We ran diode avalanche simulation with ionisation coefficients from HSE06-matched PBE bands and PBE phonons on 0.5 µm of InP, doped to 1e15 cm⁻³ and found that its breakdown voltage is 26.1 V.

We ran Quantum ESPRESSO (PBE, equivalent core) on H–Si–Si(O)(O)–H dimers at −0.5% strain and found that its Si 2p shift of the left atom is 0.41 eV and its Si 2p shift of the right atom is 2.52 eV.

We ran our DFT code (PBEsol) on Si: the Si(001) surface with 4 O and 1 H added, structure 2d3d45 and found that its energy from the start is -7.01 eV.

When RbIrSn4 in I4/mcm, No. 140 is calculated with PBE, the formation energy is -0.2 eV per atom.